RhPt$_{2}$Zn, thin film exposing the (100) face, film thickness ca. 8 Å, Miller indices {110} in the underlying tetragonal lattice, Ir substitution at the outermost Pt positions
functional: LDA
calculated E$_{g}$: 0.00 eV

Ta$_{4}$Nb$_{2}$Mo (Cmmm)
functional: HSE12s+SOC
calculated E$_{g}$: 0.00 eV

Sc$_{2}$PtSn (P4/mmm), (110)-oriented surface, thickness t = 6.9 Å
functional: optPBE-vdW
calculated E$_{g}$: 0.00 eV

LaNiCu$_{2}$ (P$\bar{1}$)
functional: AM05
calculated E$_{g}$: 0.00 eV